First-principles data

PET-MAD-S 1.6 (machine-learned potential) gives the (010) face of Rb<sub>2</sub>CaHfSe<sub>4</sub> (space group C2/m) (thickness t = 8.1 Å) a surface formation energy of 0.37 J m⁻².
DFT (PBE) predicts that the (11-20) face of AlGaN<sub>2</sub> (space group P3m1) (thickness t = 4.8 Å) has a surface formation energy of 1.99 J m⁻².
DFT (PBEsol) predicts that the (110) face of elpasolite Cs<sub>2</sub>NaInCl<sub>6</sub> (thickness t = 14.8 Å) has a surface formation energy of 0.20 J m⁻².
AM05 predicts that the (100) face of NaAlSi (space group P4/nmm) (thickness t = 8.1 Å) (remark: doubtful: it includes the strain energy of another functional's geometry) has a surface formation energy of 0.72 J m⁻².
Measurements on SiO2 (amorphous, fused silica) find a mean surface energy of 0.3 J/m² (approximate, solid-vapour). DFT-LDA predicts that the (100) surface of stishovite (SiO2) (space group P42/mnm) (12.6 Å film) (remark: doubtful: it includes the strain energy of another functional's geometry) has a surface formation energy of 1.81 J m⁻².
r²SCAN+D3(BJ) gives the (10-10) face of silver subfluoride (Ag<sub>2</sub>F) (thickness t = 12.7 Å) (remark: doubtful: it includes the strain energy of another functional's geometry) a surface formation energy of 1.00 J m⁻².
DFT (PBEsol) gives the (110) face of L10 FeNi (space group P4/mmm) (thickness t = 3.5 Å) a surface formation energy of 2.71 J m⁻².
DFT (r2SCAN) predicts that the (101) face of AgAu (space group P4/mmm) (thickness t = 7.0 Å) (remark: doubtful: it includes the strain energy of another functional's geometry) has a surface formation energy of 0.87 J m⁻².
DFT (PBEsol) predicts that the (111) face of L12 Fe<sub>3</sub>Ni (thickness t = 8.1 Å) has a surface formation energy of 2.58 J m⁻².
In the lab, Zn (P63/mmc) shows a mean surface energy of 0.83 J/m² (solid at melting point). DFT (PBEsol) predicts that the (10-10) face of hexagonal close-packed Zn (thickness t = 11.3 Å) has a surface formation energy of 0.84 J m⁻².
DFT (PBE) gives the (110) face of Si<sub>2</sub>N<sub>2</sub>O (space group Cmc2<sub>1</sub>) (thickness t = 4.7 Å) (remark: doubtful: it includes the strain energy of another functional's geometry) a surface formation energy of 1.76 J m⁻².
EAM (force field) gives the (111) face of Al<sub>3</sub>Ni (space group Pm-3m) (thickness t = 6.7 Å) a surface formation energy of 1.27 J m⁻².
DFT-LDA predicts that the (110) face of TiCoCuAl (space group Pmm2) (thickness t = 6.5 Å) (remark: doubtful: it includes the strain energy of another functional's geometry) has a surface formation energy of 1.82 J m⁻².
DFT (PBEsol) gives the (11-20) face of FeCoNi (space group P3m1) (thickness t = 6.1 Å) a surface formation energy of 2.68 J m⁻².
PET-OMat-S (machine-learned potential) predicts that the (100) face of TiMoGeSi<sub>3</sub> (space group C2) (thickness t = 8.3 Å) has a surface formation energy of 1.70 J m⁻².
DFT (r2SCAN) predicts that the (110) face of TiTaRu<sub>2</sub> (space group P4/mmm) (thickness t = 8.7 Å) (remark: doubtful: it includes the strain energy of another functional's geometry) has a surface formation energy of 2.35 J m⁻².
DFT-LDA predicts that the (110) face of rutile SnO<sub>2</sub> (space group P4<sub>2</sub>/mnm) (thickness t = 6.8 Å) has a surface formation energy of 1.23 J m⁻².
PET-MAD-S 1.6 (machine-learned potential) predicts that the (11-20) face of Hg<sub>5</sub>SSe<sub>2</sub>Te<sub>2</sub> (space group R3m) (thickness t = 6.8 Å) has a surface formation energy of 0.20 J m⁻².
MACE-MPA-0 (machine-learned potential) predicts that the (100) surface of C49 HfSi2 (space group Cmcm) (9.1 Å film) has a surface formation energy of 2.09 J m⁻².
PET-OMAD-S (machine-learned potential) gives the (0001) face of Pt<sub>2</sub>Ga<sub>3</sub> (space group P-3m1) (thickness t = 5.3 Å) a surface formation energy of 1.02 J m⁻².
DFT (PBEsol) gives the (001) face of MoSi2-type Au<sub>2</sub>Al (thickness t = 13.1 Å) a surface formation energy of 1.48 J m⁻².
DFT-LDA gives the (100) surface of ZnO (space group P42/mnm) (5.6 Å film) a surface formation energy of 0.77 J m⁻².
DFT (PBE) gives the (110) face of CaF2-type NiSi<sub>2</sub> (thickness t = 3.8 Å) a surface formation energy of 1.20 J m⁻².
revPBE gives the (100) face of Li<sub>3</sub>GaAl<sub>2</sub>O<sub>6</sub> (space group C2/m) (thickness t = 8.7 Å) (remark: doubtful: it includes the strain energy of another functional's geometry) a surface formation energy of 1.85 J m⁻².
r²SCAN+rVV10 predicts that the (11-20) face of LiNiOS (space group P3m1) (thickness t = 4.5 Å) has a surface formation energy of 1.02 J m⁻².
DFT (PBE) predicts that the (001) face of δ-TiN (thickness t = 8.5 Å) has a surface formation energy of 1.30 J m⁻².
PBEsol+D3(BJ) predicts that the (110) surface of zinc-blende GaSb (space group F-43m) (8.6 Å film) (remark: doubtful: it includes the strain energy of another functional's geometry) has a surface formation energy of 0.82 J m⁻².
WC gives the (100) face of C49 TiSi<sub>2</sub> (thickness t = 8.9 Å) (remark: doubtful: it includes the strain energy of another functional's geometry) a surface formation energy of 2.20 J m⁻².
DFT (PBE) gives the (110) face of B1 AlN (thickness t = 15.7 Å) (remark: doubtful: it includes the strain energy of another functional's geometry) a surface formation energy of 3.17 J m⁻².
DFT (PBE) gives the (11-20) face of beta-NaS (space group P6<sub>3</sub>/mmc) (thickness t = 11.1 Å) (remark: doubtful: it includes the strain energy of another functional's geometry) a surface formation energy of 0.43 J m⁻².
PET-OMat-S (machine-learned potential) predicts that the (100) face of ZrGa2-type TiAl<sub>2</sub> (thickness t = 11.8 Å) has a surface formation energy of 1.71 J m⁻².
DFT-LDA predicts that the (100) face of Cu3Ti-type Cu<sub>3</sub>Sn (thickness t = 6.4 Å) (remark: doubtful: it includes the strain energy of another functional's geometry) has a surface formation energy of 1.26 J m⁻².